amorphous Si2N2O with 1.7 NH2, 3.4 OH and 3.4 NH per nm², etch step (*NH)(*O)SiF2 + HF(g) → (*O)SiF3···*NH2 (HF adding across the Si-N back bond; once the site has reacted with 1 HF), at the Si that starts bonded to F at 1.58, F at 1.60, O at 1.62 and N at 1.68 Å, 1.18 nm² cell by r²SCAN+rVV10 (remark: one patch of a glass that a learned potential made; one site of one small amorphous model; the surface is metastable, as it has a lower form) => ZPE(TS) − ZPE(adsorbed reactant) -0.05 eV, ΔZPE (separated reactants → TS) 0.02 eV, zero-point energy correction to the adsorption energy prior to reaction 0.07 eV
amorphous InGaZnO4 of low density (5.53 g/cm³), Ga atom (bonded to 5 O at 1.81 to 2.28 Å), defect-free, quenched sample 7 by LAK on r²SCAN geometries (remark: such values missed their lab check; a learned potential made the glass) => nuclear quadrupole coupling constant C_Q of ⁷¹Ga -16.9 MHz
gaseous TaMeCl⁻, triplet, anion of: chloro(methyl)tantalum by ωB97X-D3(BJ) (remark: a ground state's spin is unsure) => E_ZPE 0.896 eV, lowest harmonic vibrational frequency 8 1/cm, highest harmonic vibrational frequency 3064 1/cm
asymmetric 48.2° grain boundary (5 -7 1)/(-1 -1 1) (Σ15) in CsCl-type IrAl by LAK + Landauer transport (remark: the same calculation in r2SCAN missed its lab check on pure metals' clean boundaries; may not be converged) => ASR (area-specific resistance) 9.59 fΩ m², 1 − T̄ for electrons incident from the (5 -7 1) grain (T̄ = mean transmission probability) 73.5 %, 1 − T̄ for electrons incident from the (-1 -1 1) grain (T̄ = mean transmission probability) 73.3 %, area-normalised Landauer conductance, G/A 0.07654 ×10¹⁵ S/m²
4H-SiC, P at the Si position (P(Si)), on the 2a site with 4 C neighbours at a mean 1.88 Å, in the growth that favours it most, with chemical potentials relative to the elements of 0 eV for P and -0.59 eV for Si by r²SCAN with HSE06 band edges + a hydrogenic model with r²SCAN's band mass (remark: not checked against measurements) => ΔEf(q = 0) with the Fermi energy at the VBM 1.75 eV
bare m-HfO₂(001) surface, N atom (bonded to 2 C, and to Hf of the surface) of intact adsorbed pyridine, coverage 0.95 per nm² by HSE06 ΔSCF on r²SCAN+rVV10 geometries (remark: its lab check passed, but had no case like this; the surface is metastable, as it has a lower form; a bond of the surface opens) => N 1s XPS binding energy referred to the vacuum level of the surface before adsorption and calibrated to a single measured peak 405.87 eV
diamond cubic Si (Fd-3m), vacancy of Si next to interstitial H, charge -1, spin 1, about C3v symmetry, nucleus: Si with 3 Si at 2.34 to 2.37 Å, with the most spin, mean of 3 alike by HSE06 (remark: the ground state is unsure; the isotropic part lacks core polarization) => isotropic ²⁹Si hyperfine parameter A_iso -227 MHz, A_dip(²⁹Si) (A∥ = A_iso + 2A_dip) -18.7 MHz
polar o-phase (Pca21) HfO₂ containing uncompensated O vacancies at a site concentration of 1.56%, stress-free, Hf32O63 cell, single domain, axis 1 the long one and 3 along the polarization as counted from fluorite by r²SCAN+rVV10 => clamped-ion piezoelectric stress constant e33 0.63 C/m², internal-strain term of e33 -2.15 C/m², elastic stiffness coefficient C33, clamped-ion contribution 447 GPa
initially bare NiO(100), after replacing 2.9 O per nm² by 2 Cl each, 1.38 nm² cell by r²SCAN+rVV10 (remark: a rebuilt layer, which a real surface needn't reach; from a provisional projection) => average ICOHP of the Cl-Ni bonds for added Cl coordinated to 2 Ni -1.99 eV, average covalent bond order ICOBI between Cl and Ni for newly added Cl bonded to 2 Ni 0.35
the reaction CH3NCH* → CH3N* + CH* on Mo/Si-terminated tetragonal MoSi2(110) by harmonic transition-state theory on optB88-vdW//rev-vdW-DF2 (remark: the same calculation in rev-vdW-DF2 missed its lab check on barriers) => decadic logarithm of the forward rate coefficient in s⁻¹ at 200 °C 1.3, decadic logarithm of the forward rate coefficient in s⁻¹ at 300 °C 3.4, decadic logarithm of the forward rate coefficient in s⁻¹ at 400 °C 5.0, log10 of the reverse rate constant in s⁻¹ at 300 °C, per site at unit coverages -6.8
wurtzite AlN (P63mc), C on Al's site, charge -1, C relaxed off the site, no free-carrier scattering, 1e20 defects/cm³ by HSE06 (partly with r²SCAN force constants) + T-matrix and Boltzmann transport (remark: the same calculation in r2SCAN missed its lab check on dopants that give free carriers; the defect's scattering is probably a little low) => mean phonon relaxation rate due to defect scattering at 2 THz 0.41 ns⁻¹, mean phonon relaxation rate due to defect scattering at 3 THz 2.3 ns⁻¹, mean phonon relaxation rate due to defect scattering at 4 THz 8.6 ns⁻¹, mean phonon relaxation rate due to defect scattering at 6 THz 110 ns⁻¹, mean phonon relaxation rate due to defect scattering at 8 THz 130 ns⁻¹, mean phonon relaxation rate due to defect scattering at 12 THz 140 ns⁻¹
bare Ge(100), with buckled dimers (p(2×2)), Si atom (in Cl3Si; bonded to 3 Cl, and to Ge of the surface) of reacted SiCl4 (split into Cl3Si (on Ge) and Cl (on Ge)), coverage 0.78 per nm² by r²SCAN on r²SCAN+rVV10 geometries (remark: other products may be lower) => atoms-in-molecules (AIM) charge on Si in the ground state 2.18 e, QTAIM charge of Si in the presence of the core hole, including the hole's charge 1.53 e, number of electrons gained by the adsorbate on core-hole formation from Bader analysis, which overestimates the charge transfer 0.66
gaseous TiFCl⁻, doublet, anion of: chlorofluorotitanium by ωB97X-D3(BJ) (remark: a ground state's spin is unsure) => E_ZPE 0.061 eV
amorphous 1:1:2 indium-gallium-zinc oxide, hydroxyl's O at an O vacancy holding two H (charge +2) by LAK on r²SCAN geometries (remark: such values missed their lab check; a learned potential made the glass; some sites include a lasting rearrangement of the glass) => average absolute ¹⁷O quadrupole coupling constant C_Q for 5 sites 5.42 MHz, smallest absolute ¹⁷O quadrupole coupling constant C_Q among 5 sites 4.22 MHz, highest absolute value of C_Q(¹⁷O) across 5 sites 6.57 MHz, site-to-site variation in the absolute ¹⁷O quadrupole coupling constant C_Q (1σ, 5 sites) 0.87 MHz
isolated system of one neutral arsenic atom and one neutral indium atom, lowest electronic state found, spin-unrestricted by scalar-relativistic r²SCAN => difference between the numbers of majority- and minority-spin electrons at 0.9 Å 0.00, difference between the numbers of majority- and minority-spin electrons at 1 Å 0.00, difference between the numbers of majority- and minority-spin electrons at 1.1 Å 0.00, difference between the numbers of majority- and minority-spin electrons at 1.2 Å 0.00, difference between the numbers of majority- and minority-spin electrons at 1.3 Å 0.00, difference between the numbers of majority- and minority-spin electrons at 1.4 Å 0.00
amorphous SiO₂ surface with an OH density of 4.1 nm⁻², reaction O-[C5H15N2Si]* + HfCl4 → O-HfCl3* + [C5H15N2Si]Cl at a full inhibitor layer of tris(dimethylamino)(methyl)silane (bound by SiMe(NMe2)3 + H* → SiC5H15N2* + C2H7N; 1.4 per nm²), less one molecule per cell,, 1.45 nm² cell, gas at 10 Pa by transition-state theory on HSE06-D3(BJ)//r²SCAN+rVV10 (remark: not checked against measurements; one patch of a glass that a learned potential made; the slab has a lower form; with estimated vibrations) => log10 of the net rate per site in s⁻¹ at 150 °C, ignoring competing reactions -10.2, log10 of the net rate per site in s⁻¹ at 250 °C, ignoring competing reactions -5.8, log10 of the net rate per site in s⁻¹ at 350 °C, ignoring competing reactions -4.2
intermediate in the aqueous cleavage of the Si-Cl bond of Si(OSiH3)2(OH)-Cl (a cluster model of SiO2 with leftover Cl) by acid hydrolysis with H3O⁺, 3 further explicit waters, etchant at 1 mol/L, associative path; at this point: adduct by ωB97M-V/SMD//B3LYP-D4 => Wiberg bond index (WBI) for the Si-Cl bond to the departing group 0.56, central Si atomic charge (IAO) 1.79 e, IAO charge q(Cl) of the leaving atom -0.52 e
the reaction 3 Al(CH3)3(g) + NiCl2(g) → NiAl(s) + 2 Al(CH3)2Cl(g) + 5 CH3(g) by optB88-vdW//rev-vdW-DF2 (remark: this method missed its lab check, putting depositions too far uphill) => ΔE_rxn (electronic) 3.86 eV, ΔG at 200 °C with each gas at 1 bar 1.67 eV, ΔG at 300 °C with each gas at 1 bar 1.30 eV, ΔG at 400 °C with each gas at 1 bar 0.93 eV
atomic F adsorbed on amorphous Al2O3 with 7.2 OH per nm², coverage 0.90 per nm² by r²SCAN+rVV10 (remark: one small patch, and a learned potential made the glass; the surface is metastable, as it has a lower form; a bond of the surface opens) => net Bader charge of the adsorbate -0.89 e, shift in the local vacuum level above the surface upon adsorption 0.16 eV, absolute value of the Hirshfeld magnetic moment on the adsorbate 0.00 μ_B
La-substituted anatase TiO₂ with 2 La on the Ti sublattice and 1 vacancy on the O sublattice per 12 f.u., lowest arrangement found, stress-free, space group P1, the ideal anatase cell's axes a ≤ b, single domain at 0 K and fixed strain by GGA-PBEsol (remark: the same calculation in r2SCAN+rVV10 missed its lab check; the anatase cell is partly reconstructed) => directionally averaged static relative permittivity εr 28.7, total (electronic + ionic) dielectric constant along a 35.3, static permittivity in the b direction 28.0, εc(0) 22.9
O at the coherent interface of Cu(111) with two sheets of h-BN, one solute atom per 0.66 nm², matched at 1:1 surface cells, rotated by 0°, BN strained by 0.7% and 0.7% by rev-vdW-DF2 (remark: the same calculation in r2SCAN missed its lab check; an idealized interface, with no sites tried inside the BN; includes a transfer of charge that parted faces wouldn't have) => ΔW_sep per solute atom (Rice-Wang), solute on the BN fracture surface, negative for embrittlement 2.84 eV
SiO2 on Si(001), Si dangling bond (backed by three Si, a model of the Pb1 centre) with added O near the interface, 0.7 Å into the Si from interface 2 by r²SCAN (remark: one site in one model; the site was built around H, so may be tight; a lower structure may be missing; the passivant also bonds to other atoms; the defect moves or rebonds away from this site; a nearby site is lower; not checked against measurements) => binding energy Eb referenced to an isolated O atom, positive for a bound state, with the defect charge unchanged at 0 4.99 eV, O binding energy with respect to the isolated atom, Fermi energy at the valence-band edge of Si (positive if binding is favourable) 4.99 eV
a-SiO₂ with OH:Si = 1:6 (Si₃₆O₇₅H₆ cell), reaction Si-O + H2 → Si-H + H-O of one molecule with one Si-O bond, at one 1.62 Å bond picked as typical, with the attacked Si bonded to 4 O, and the leaving O to 2 Si at an angle of 131° to the bond by r²SCAN on r²SCAN+rVV10 geometries (remark: not checked against measurements; the glass is a bond-switching model) => energy of the unreacted molecule adjacent to the bond vs. the isolated molecule and guest-free glass 0.53 eV
pristine TiN(100) against an amorphous SiO₂ surface carrying 4.1 OH groups per nm², initial uptake of tricarbonyl(trimethylenemethane)ruthenium after the inhibitor trimethoxy(propyl)silane (100 Pa; a full layer wherever it stays), precursor at 10 Pa by transition-state theory on r²SCAN+rVV10 (no better than guessing on published processes) (remark: this method missed its lab check on sticking probabilities; first steps on ideal surfaces, not a film's selectivity; one patch of a glass that a learned potential made; the limits are for a further step that takes 1 s or no time; the reference surface relaxed to a lower form; the slab has a lower form; this approach missed its lab check on selectivity) => lower-bound estimate of the decadic logarithm of the uptake-rate ratio of TiN(100) to SiO₂ at 150 °C -12.6, lower-bound estimate of the decadic logarithm of the uptake-rate ratio of TiN(100) to SiO₂ at 250 °C 3.7, lower-bound estimate of the decadic logarithm of the uptake-rate ratio of TiN(100) to SiO₂ at 350 °C 1.2, upper limit of log10 of the uptake rate on TiN(100) over that on SiO₂ at 150 °C 0.3, upper limit of log10 of the uptake rate on TiN(100) over that on SiO₂ at 250 °C 8.7, upper limit of log10 of the uptake rate on TiN(100) over that on SiO₂ at 350 °C 10.1
Pt at the Σ5 (310)[001] symmetric tilt grain boundary in bcc Mo, one solute atom per 0.78 nm² by r²SCAN (remark: not checked against measurements) => solute segregation energy at the fracture surface, lowest-energy site of both surfaces, relative to a substitutional site in bulk Mo (negative means attraction to the surface) -1.76 eV
gaseous NbI, name: niobium monoiodide by CCSD(T)//ωB97X-D3(BJ) (remark: not checked against measurements; a ground state's spin is unsure) => electron affinity E(optimized neutral) − E(optimized anion) 1.30 eV
tetragonal (P42/nmc) ZrO2 with Y on 6.25% of the cation sites and Ta on 6.25% of the cation sites, clamped to the polar phase's (001) plane at 0% biaxial strain, in its own lowest orientation, one quasi-random Zr28Y2Ta2O64 cell by r²SCAN (remark: the same calculation in r2SCAN+rVV10 missed its lab check) => direction-averaged clamped-strain static permittivity 52.7, out-of-plane static dielectric constant (constant strain, c axis in plane) 73.4, lowest principal clamped static permittivity ε^S 19.3, second-largest principal static permittivity at constant strain 64.8, largest principal static εr at constant strain 73.9
amorphous 1:1:4 indium-gallium-zinc oxide, O atom (bonded to 1 In and 2 Ga; 1.89 Å from the defect) at interstitial H (charge +1; as a hydroxyl; nearest metals Ga at 2.4 Å, Zn at 2.6 Å, In at 2.6 Å, Ga at 3.1 Å and Ga at 3.5 Å) by r²SCAN (remark: not checked against measurements; a learned potential made the glass; without the cell's charged background, about 0.2 eV higher per unit of positive charge; with the core hole its sign may differ) => ΔEB(O 1s, initial state) with respect to the pristine-film O average 0.30 eV, initial-state ΔBE(O 1s) vs. the same atom without the defect 0.41 eV
the gas-phase dissociative ionization e⁻ + Ir(SiH3)(CO)2 → Ir(SiH3)(CO)⁺ (rearranged) + CO + 2 e⁻ by CCSD(T)//ωB97X-D3(BJ) (remark: not checked against measurements) => thermodynamic threshold (T = 0 K) 9.67 eV
Pd2Al3 (P-3m1), D513 structure, in tension along [0001], other stresses relaxed by r²SCAN => volume strain εV in tension at ε = 1% 0.5 %, volume strain εV in tension at ε = 2.5% 1.2 %, volume strain εV in tension at ε = 5% 2.4 %, volume strain εV in tension at ε = 7.5% 3.4 %, volume strain εV in tension at ε = 10% 4.4 %, volume strain εV in tension at ε = 12.5% 5.2 %
(10-14) CoCl₂, top Co atom (originally bonded to 5 Cl) carrying 2 acac (the surface has 2 Cl fewer), 1.49 nm² cell by r²SCAN+rVV10 => Bader net atomic charge (NAC) of Co 1.34 e, net Bader charge of all ligands -1.28 e, outward movement of the Co atom 0.40 Å, shortest bond distance from the Co atom to the surface 2.41 Å, Nb(Co–surface), remaining 3
shorted metal-ferroelectric-metal structure of Pca2_1 Hf₀.₅Zr₀.₅O₂(001) with Ti-terminated TiN(111) as top and bottom electrodes, 8 cation planes thick, ordered alloy, rock-salt TiN strained to fit the film, abrupt single-domain model, polarization counted from cubic fluorite, polarized from bottom to top, with one O vacancy in the outermost layer at the top interface, one per 79 Å², neutral cell, planes counted from the interface that the polarization points away from by r²SCAN+rVV10 (remark: not checked against measurements; the film became distorted at an interface) => N(EF) in cation plane 1 0.24 per eV per cation, N(EF) in cation plane 2 0.014 per eV per cation, N(EF) in cation plane 3 0.0020 per eV per cation, N(EF) in cation plane 4 0.00033 per eV per cation, N(EF) in cation plane 5 0.0012 per eV per cation, N(EF) in cation plane 6 0.015 per eV per cation